Calculated properties

[r²SCAN+rVV10 with HSE06 band edges] tetragonal Ag2ZnSiTe4 (I-4), Te vacancy (remark: further charges may be stable): (+2/0) charge transition level above the VBM = 0.01 eV, (+2/0) charge transition level below the CBM = 1.55 eV, (0/-1) charge transition level above the VBM = 0.98 eV, (0/-1) charge transition level below the CBM = 0.58 eV, (-1/-2) charge transition level above the VBM = 1.02 eV, (-1/-2) charge transition level below the CBM = 0.54 eV